wurtzite ZnO (space group P63mc), S on O's site next to interstitial Li, charge +1, atom: S with 4 Zn at 2.25 to 2.27 Å and 1 Li at 2.57 Å, part of the defect | r2SCAN ΔSCF (remark: such values missed their lab check, which had only other elements) | core-level S 2p binding-energy shift (relative to S on O's site at charge 0) 0.55 eV | initial-state part of the S 2p shift (relative to S on O's site at charge 0) 0.55 eV | final-state (screening) part of the S 2p shift (relative to S on O's site at charge 0) 0.00 eV
MeCHO adsorbed on amorphous SiO2 with 4.1 OH per nm², coverage 0.69 per nm², reacted: its O on 1 Si, 1 of its C on 1 O, inserted into a surface bond, and in the surface 1 Si-O bond opened | HSE06-D3//r2SCAN+rVV10 (remark: the same calculation in r2SCAN+rVV10 missed its lab check; one small patch, and a learned potential made the glass; the surface is metastable, as it has a lower form; other products may be lower) | reactive adsorption energy from the gas (negative if exothermic) -1.62 eV